{"formula": "Nb2PdSn", "sg": "Immm", "xc": "r2SCAN", "mean Nb Bader volume [Å³]": 15.9, "mean Pd Bader volume [Å³]": 19.3, "mean Sn Bader volume [Å³]": 19.4}
{"formula": "ZnGaSnSb3", "sg": "Imm2", "case": "121Sb Mössbauer effect", "xc": "r2SCAN+rVV10", "mean isomer shift δ with respect to InSb [mm/s]": 0.15}
{"formula": "BiAlGeO5", "sg": "Pbam", "xc": "r2SCAN", "incompressibility [GPa]": 178}
{"formula": "Ca2NiZn4Ga3", "sg": "P-4m2", "xc": "r2SCAN", "imaginary dielectric function ε_2 (interband only) at 0.5 eV": 77, "imaginary dielectric function ε_2 (interband only) at 0.75 eV": 51, "imaginary dielectric function ε_2 (interband only) at 1 eV": 35, "imaginary dielectric function ε_2 (interband only) at 1.25 eV": 24, "imaginary dielectric function ε_2 (interband only) at 1.5 eV": 23, "imaginary dielectric function ε_2 (interband only) at 2 eV": 15}